First-principles data

With DFT (r2SCAN), we obtain for HfTiMnAu (P4mm) (on the lattice of HfTiMnNi) a mean distance to the nearest neighbour of 2.591 Å and a mean distance from the Au site to its 14 nearest neighbours of 2.879 Å.